- fully strained Al₀.₂₅Ga₀.₇₅N epilayer on GaN(0001), N atom (bonded to 1 Al at 1.90 Å and 3 Ga at 1.95 to 2.00 Å; 3.1 Å from the defect's centre; 1.6 Å into the Al0.25Ga0.75N from the interface at the N face (000-1) of GaN) at an N vacancy (charge 0; spin moment 1 μB; 1.6 Å into the Al0.25Ga0.75N from the interface at the N face (000-1) of GaN) in a stack: DFT-HSE06 (remark: one small model of the interface; the alloy is an ordered stand-in) IAO partial charge on N in the ground state -0.89 e